crystal & case & functional & average Ni–O bond length between deposited atoms and the substrate [Å] & average Si–O bond length between deposited atoms and the substrate [Å] \\
\hline
O-covered fluorite NiSi$_2$(111) (Si-terminated substrate, 4.0 adatoms per nm², randomly placed and annealed) & slab cut with its surface layer 0.78 Å above the adjacent (Ni) layer, cell cross section 151 Å², mean of 2 samples & r2SCAN meta-GGA & 1.98 & 1.67 \\
O-covered NiSi(010) (MnP structure type), 7.9 O atoms nm⁻², random deposition followed by annealing & ensemble average over 2 supercells, each 114 Å² in surface area & r2SCAN meta-GGA & 2.01 & 1.67 \\